First-principles data

Compound, Space group, Case, Theory, λ
Ba3Na2Pd, "Cmmm, orthorhombic", -, linear response in r2SCAN, 0.28
MnP-type palladium monogermanide, "Pnma, orthorhombic", -, linear response in PBEsol, 0.297
GaGe5NiY2, "Amm2, orthorhombic", -, linear response in PBEsol, 0.50
Cd2In3Li3, "Immm, orthorhombic", -, linear response in r2SCAN, 0.49
CaNi5Si2, "Immm, orthorhombic", -, linear response in PBEsol, 0.25
NbSn2, P6222, -, linear response in r2SCAN, 0.70
Ga3GeSr4, "Pmm2, orthorhombic", -, linear response in r2SCAN, 0.51
CuLaSb2, "P4/nmm, tetragonal", -, linear response in PBEsol, 0.42
Ir3Sm3Zn, "Cmcm, orthorhombic", -, linear response in r2SCAN, 0.70
Al2Cu15La2, "R-3m, rhombohedral", -, linear response in r2SCAN, 0.48
Al2OTi3, "P4132, cubic", -, linear response in r2SCAN, 0.33
CRu3Zr, "Pm-3m, cubic", -, linear response in r2SCAN, 0.19
Sc3AsS2, P-3m1, spin-orbit: if heavy, linear response in r2SCAN, 0.50
P4S3Y8, "C2/m, monoclinic", -, linear response in r2SCAN, 0.33
Hf4N5Zr, "I4/m, tetragonal", -, linear response in r2SCAN, 0.85
Ni2PdSi4, "R-3m, rhombohedral", -, linear response in r2SCAN, 0.42
Al8Ca3Mg, "R3m, rhombohedral", -, linear response in r2SCAN, 0.43
LiS4Sc3, "Cmmm, orthorhombic", -, linear response in r2SCAN, 0.41
I3La4Pb2, "P-3m1, trigonal", -, linear response in r2SCAN, 0.27
TiMoB2, Amm2, -, linear response in r2SCAN, 0.15
Ca3Cu4Si4, "Immm, orthorhombic", -, linear response in r2SCAN, 0.36
SiTi2, "I4/mcm, tetragonal", -, linear response in r2SCAN, 0.23
B4NbZr, "P6/mmm, hexagonal", -, linear response in r2SCAN, 0.37
Ge2MgY2, "P4/mbm, tetragonal", -, linear response in r2SCAN, 0.19